We ran r2SCAN+rVV10 on the reaction Cl* + SiMe3* → SiMe3Cl (ligand's removal by a reducing agent's fragment; following SiMe3Cl → SiMe3* + Cl*; the grafted Si is bonded to one Rh of the surface) on Rh(111) clean surface (0.99 nm² cell) (remark: not checked against measurements; r2SCAN+rVV10's magnetism here may be an artefact) and found that its net reaction energy to the desorbed, separated products is 1.88 eV, its reaction energy to the adsorbed products, before desorption is 0.99 eV and its energy cost of desorbing the gaseous product from the surface is 0.89 eV.